Calculated properties

At the HSE06 (relaxed in HSE06) level, an O vacancy holding one H in amorphous Sn-Zn oxide (Sn:Zn = 2:1) (mean over sites) (remark: a learned potential made the glass; not checked against measurements; leaves out levels buried in the valence band, so may be too shallow; some of its traps are shallow in r2SCAN, and may ionise in a larger cell) shows an occupied defect-state KS energy minus CBM energy, charge -1 of -0.94 eV.